Calculated properties

monoclinic Al7BN8 (space group Cm), tungsten interstitial, atomically ordered alloy by r2SCAN (remark: the spin is unsure; a lower state may be missing; this charge state isn't settled) -> local moment on the W atom (charge +5, in its PAW sphere) 0.74 μB, local moment on the W atom (charge +2, in its PAW sphere) 1.01 μB, local moment on the W atom (charge +1, in its PAW sphere) 0.49 μB, local moment on the W atom (charge -1, in its PAW sphere) 0.81 μB, local moment on the W atom (charge -2, in its PAW sphere) 1.26 μB
cubic MgZn7Se8 (magnesium zinc selenide) (space group F-43m), tungsten interstitial, atomically ordered alloy by r2SCAN (remark: the spin is unsure; a lower state may be missing) -> local moment on the W atom (charge +1, in its PAW sphere) 0.81 μB